| compound | space group | case | theory | remark | result |
|---|---|---|---|---|---|
| AuRuSc2 (1 0 1) surface | P4/mmm, tetragonal | a half layer of Ru termination above Sc | DFT (r2SCAN) | - | isotropic surface stress f (tensile positive) 0.3 N/m |
| IrF3 | R-3c | Ir vacancy, in the growth that favours it most | r2SCAN with HSE06 band edges | - | formation energy in the -3 charge state with the Fermi level at the valence band maximum 6.93 eV |
| Ge3SeS2 (1 0 0) surface | P2_1/m, monoclinic | Ge termination above Se and GeS, from the bulk band edges | hybrid DFT (HSE06) | - | electron affinity (EA) 3.71 eV |
| spinel Sc2MgSe4 | - | zirconium substituting for scandium | r2SCAN with HSE06 band edges | - | PL band width W(300 K) for hole capture by the 0 state 0.27 eV |
| zircon-type VLuO4 | I4_1/amd, tetragonal | nitrogen substituting for oxygen | r2SCAN with HSE06 band edges | - | no. of unpaired e⁻ (charge +1) 2; no. of unpaired e⁻ (charge 0) 1; no. of unpaired e⁻ (charge -1) 0.00 |
| Ag2HgSiS4 | Pmn21 | - | DFT (r2SCAN) | - | ΔH_f -0.42 eV atom⁻¹ |
| CuLa3O6 (0 0 1) surface | P2/m, monoclinic | a half layer of LaO2 termination above La, from the bulk band edges | hybrid DFT (HSE06) | - | electron affinity (EA) 3.74 eV |
| ZnO | - | nitrogen interstitial, in the growth that favours it most | r2SCAN with HSE06 band edges | further charges may be stable | formation energy in the +3 charge state with the Fermi level at the valence band maximum 3.12 eV; formation energy in the +2 charge state with the Fermi level at the valence band maximum 3.67 eV; formation energy in the +1 charge state with the Fermi level at the valence band maximum 3.38 eV; formation energy in the 0 charge state with the Fermi level at the valence band maximum 5.34 eV; formation energy in the -1 charge state with the Fermi level at the valence band maximum 8.61 eV |
| Ga10IrLa2 (1 0 1) surface | I4/mmm, tetragonal | Ga termination above Ga, Ga, Ga and La | DFT (r2SCAN) | - | isotropic surface stress f (tensile positive) 2.2 N/m |
| AuBiCl4 | C2/c, monoclinic | - | r2SCAN+rVV10 | - | Au–Cl nearest-neighbor distance 2.28 Å; Bi–Cl nearest-neighbor distance 2.70 Å |
| Zr3C (10-11) surface | R-3m, rhombohedral | a half layer of Zr termination above Zr and C | DFT (r2SCAN) | - | work function φ 3.43 eV |
| CuBiS2 | Pnma, orthorhombic | native bismuth interstitial | hybrid DFT (HSE06) | - | transition level ε(3+/+) measured from the VBM 0.58 eV; transition level ε(3+/+) measured down from the CBM 0.72 eV |